| Compound | Symmetry | Theory | Volume [Å3/atom] |
|---|---|---|---|
| Sr<sub>2</sub>Cu<sub>2</sub>O<sub>5</sub> | Pbam, no. 55 | r2SCAN meta-GGA | 12.3 |